| Crystal | Symmetry | Case | Theory | Magnetic moment [μB/atom] |
|---|---|---|---|---|
| tetragonal plutonium ditelluride (101) surface | P4/nmm, tetragonal | 7.8-Å-thick slab | DFT (LDA) | 1.67 |